DFT results

YVO3 in Pm-3m / PBEsol / density of states N(E) averaged over approximately EF ± 0.2 eV: 0.521 states/eV per atom / degree of spin polarisation around EF: 16.52 % / Hill-averaged shear modulus GH: 67.37 GPa / Hill-averaged Young's modulus: 183.4 GPa / c11: 372.6 GPa / c12: 144.7 GPa
TiCu₂Cs₂Se₄ in P4₂/mcm / PBE / me*: 0.82 m0